A sheet of Pb3CdSSe3 in Imm2 (1 layer) was studied in SCAN, where its calculated minimum direct band gap equals 1.540 eV.
Within SOGGA, Pd4Pt4Si3Ge in I4mm is found to have a DOS within ~0.4 eV of EF of 0.217 states/eV per atom and a PdPtGe–PdPtSi mixing energy (P4/nmm endmembers as reference) of 2.118 meV atom⁻¹.
The (110) surface of InSn in I41/amd (8.6 Å slab) was studied in DFT (PBEsol) (remark: doubtful), where its DOS within ~0.2 eV of EF equals 0.508 states/eV per atom.
A (001)-oriented film of Au6Cu5In (parent-cubic {110} orientation, with a thickness of about 13 Å) was studied in DFT (PBEsol), where its work function Φ equals 5.1 eV.
Within vdW-DF-cx+U, Hg substituting for Ag in Rb2AgFeF6 in Fm-3m (1 in 4) (remark: not the ground state; doubtful) is found to have a cell spin magnetic moment of 19 Bohr magnetons.
ZrTa2WC4 in C2/m was studied in r2SCAN meta-GGA, where its bulk modulus B0 equals 316 GPa.
Within HSE06 hybrid DFT, S substituting for N (next to 5 Hf and 1 Ti) in Hf2TiN2 in C2/m (1 in 12) is found to have a DOS within ~0.4 eV of EF of 0.298 states/eV per atom.
Neutral antisite Mg on the Pd sublattice in Mg10LaPd2 in P-1 (26-atom cell, μi = μi(pure element)) was studied in r2SCAN meta-GGA, where its formation enthalpy equals 1.3 eV.
MgRuNiGa in Pmmm was studied in DFT (PBEsol), where its DOS within ~0.4 eV of EF equals 0.628 states/eV per atom.
O substituting for N in Fe7GaN2 in Fm-3m (1 in 8) was studied in r2SCAN meta-GGA, where its DOS within ~0.4 eV of EF equals 0.693 states/eV per atom, its spin polarisation of the electronic states near the Fermi level equals -70.33 %, its cell spin magnetic moment equals 67.24 Bohr magnetons and its maximum local spin moment equals 3.080 Bohr magnetons.
Within HISS, the (11-20) surface of BaVAsO6 in P312 (7.5 Å slab) is found to have an electron affinity (EA) of 4.8 eV.
Within DFT (PBEsol), a neutral Zn vacancy (site 1 of 4) in Mg3RuZn8 in P3m1 (36-atom cell, from the pure elements) is found to have a formation enthalpy of 0.9 eV.